First-principles data

## Ba2PdCuAl6 (#166)
PET-OMat-S (machine-learned potential) results
elastic stiffness constant C44: 29.22 GPa
Hill-averaged Poisson ratio: 0.312
longitudinal wave velocity of the polycrystalline aggregate: 4.691 km s⁻¹
transverse sound velocity vt of the polycrystalline aggregate: 2.450 km s⁻¹
Debye temperature ΘD from the average sound velocity: 287.0 K